crystal & symmetry & system & functional & remark & result \\
\hline
reactant complex of the gas-phase abstraction Ti(N(CH3)2)2Cl2 + CH3 → Ti(CH3NCH2)(N(CH3)2)Cl2 + CH4 & - & doublet & ωB97X-D3(BJ) & - & ΔS(298 K, 1 bar) relative to separated reactants -117.9 J/(mol K); Ti–C bond length (additional bond between the reactants) 3.04 Å; Ti-C Mayer bond order (extra bond between the reactants) 0.18; sum of Hirshfeld charges on the atoms of the first reactant -0.05 e; net unpaired spin population on the atoms from the first reactant 0.12 \\
gaseous BCl(NMe2) & - & name: chloro(dimethylamido)boron & binary-encounter-Bethe (BEB) theory on G0W0 levels//ωB97X-D3(BJ) & not checked against measurements & E(σ$_{max}$) for electron-impact ionization 72 eV \\
4H-carborundum & P6$_3$mc & $\mathrm{Be_{Si}}$-$\mathrm{O_{i}}$, 4H polytype, charge -1, spin 1/2, on the quasi-cubic site of Si, about Cs symmetry, nucleus: C with 4 Si at 1.85 to 1.90 Å, 2.82 Å from the atom with the most spin, mean of 2 alike & r2SCAN on HSE06 geometries & - & atomic spin population (Voronoi partitioning) 0.021 electrons \\
niobium trialuminide (NbAl$_3$) & I4/mmm & scandium diffusing by the vacancy mechanism, on Al's site, paired with a vacancy of Al & DFT-r2SCAN & not checked against measurements; activation energies built on it missed their lab check & in-plane migration barrier, (001) plane 1.36 eV; upper bound on the migration barrier for three-dimensional diffusion 1.82 eV; highest saddle-point energy for solute jumps, relative to the most stable solute–vacancy pair 0.34 eV \\
In_As near the HfO$_2$/In-terminated InAs(001) interface & - & 5.0 Å into the InAs from interface 2, the lower cation-terminated (001) face of InAs against HfO2, at a site bonded to 4 In & DFT-HSE06 & one site in one model; one charge is only metastable; this method missed its lab check & E$_t$ − E$_v$ (+2/+1), InAs -0.07 eV; distance below the InAs CBM of the Fermi level at which charge states +2 and +1 have equal formation energy 0.32 eV; thermodynamic transition level ε(+2/+1) relative to the valence band maximum of amorphous HfO$_2$ 2.03 eV; energy from the +2/+1 transition level up to the amorphous HfO$_2$ CBM 3.53 eV; E$_t$ − E$_v$ (0/-1), InAs 0.47 eV; distance below the InAs CBM of the Fermi level at which charge states 0 and -1 have equal formation energy -0.22 eV \\
diamond cubic Si & Fd-3m & Sb on Si's site next to interstitial C, net spin 1 μB at charge 0 and 0 μB at charge -1 & DD-r2SCAN & such barriers missed their lab check, and real ones can be far lower & classical barrier for electron capture at charge state 0 (configuration-coordinate diagram) 0.01 eV; activation barrier for capture of an electron at charge 0, Marcus model 0.01 eV; Marcus hole-capture barrier, q = -1 1.11 eV \\
non-crystalline In-Ga oxide of metal composition In:Ga = 3:1 & - & O atom (bonded to 1 In and 2 Ga; 2.42 Å from the defect) at an O vacancy (charge +2; the missing O was bonded to 3 In and 1 Ga; nearest metals In at 1.9 Å, In at 2.2 Å, Ga at 2.4 Å, In at 2.6 Å and In at 3.3 Å) & DFT-r2SCAN & such values missed their lab check; a learned potential made the glass & ¹⁷O quadrupole coupling constant (C_Q) 3.56 MHz; asymmetry η$_Q$ of the quadrupole coupling tensor 0.04 \\
a free-standing (112) film of 8 cation layers cut from tetragonal (P42/nmc) Hf0.5Zr0.5O2 & - & indexed on a 3.6 × 3.6 × 5.2 Å cell, Hf and Zr in alternate planes, with 3 HCl taken up on each face per 37 Å² cell & LDA on r2SCAN+rVV10 geometries & not checked against measurements; it may have no barrier to the lower form; sensitive to the arrangement of H; only metastable & size of the vacuum-level shift from one face to the other 0.14 eV \\
reaction Cu(hfac)(cod)* → Cu(cyclo[CH2CH2CHCHCH2CHCHCH])(hfac)* + H* on Al-terminated θ-CuAl2(001) precovered with 21.9 Cu per nm² & - & 1.83 nm² cell, cod: 1,5-cyclooctadiene, hfac: hexafluoroacetylacetonate & harmonic transition-state theory on rev-vdW-DF2 & this method missed its lab check on clean surfaces' barriers; the surface itself rearranges; the layer rearranges into a lower form than its reference; an adsorbed state may be short-lived; it may split as it lands; the barrier may be far too high, as the path may not begin at the reactant's lowest pose; counts from the reactant's rearranged layer; the top may be too high, as its layer is in a higher form than the reactant's; the layer is metastable; may be too fast, as any rise to the separated fragments isn't counted & base-10 logarithm of the forward reaction rate constant in s⁻¹ at 200 °C 2.9; base-10 logarithm of the forward reaction rate constant in s⁻¹ at 300 °C 4.6; base-10 logarithm of the forward reaction rate constant in s⁻¹ at 400 °C 5.8 \\
InAl3P4 & P-43m & Ba on Al's site, an ordered alloy, in the growth that favours it most, with chemical potentials relative to the elements of -2.41 eV for Ba and -1.19 eV for Al & r2SCAN with HSE06 band edges & not converged with the cell's size; an unsure finite-size correction; not checked against measurements & energy of formation for net charge +3 with the electron chemical potential at the VBM 3.21 eV \\
gaseous Zn(NHtBu)2 & - & name: bis(tert-butylamido)zinc & G0W0@ωB97X-D3(BJ)//ωB97X-D3(BJ) & not checked against measurements & ionisation energy of occupied level 2, counted from the highest, degenerate levels grouped 10.8 eV; ionisation energy of occupied level 3, counted from the highest, degenerate levels grouped 11.4 eV; ionisation energy of occupied level 4, counted from the highest, degenerate levels grouped 11.9 eV; ionisation energy of occupied level 5, counted from the highest, degenerate levels grouped 12.1 eV; ionisation energy of occupied level 6, counted from the highest, degenerate levels grouped 12.9 eV; ionisation energy of occupied level 7, counted from the highest, degenerate levels grouped 12.9 eV \\
metallic rhodium (Rh) & Fm$\bar{3}$m & brittle cleavage along a (111) sheet of Cr solutes occupying Rh lattice sites, 4.0 Cr per nm² or 1 per 4 primitive cells of the plane, neutral cell, cut between atomic planes 2.19 Å apart & DFT-r2SCAN & r2SCAN probably overstates the clean faces' magnetism & normal traction T$_n$ at rigid opening δ = 0.25 Å 28.7 GPa; normal traction T$_n$ at rigid opening δ = 0.45 Å 34.1 GPa; normal traction T$_n$ at rigid opening δ = 0.65 Å 32.5 GPa; normal traction T$_n$ at rigid opening δ = 0.9 Å 27.0 GPa; normal traction T$_n$ at rigid opening δ = 1.4 Å 15.4 GPa; normal traction T$_n$ at rigid opening δ = 2.2 Å 5.14 GPa \\